Compound; Symmetry; System; Theory; Largest on-site spin moment [Bohr magnetons]
triclinic FeTeCl7; P1, triclinic; at a pressure of 2 GPa; HSE06+D3(BJ); 3.976
NpSO5; -; sheet, under an in-plane biaxial strain of +2.4%; PBEsol+U; 0.784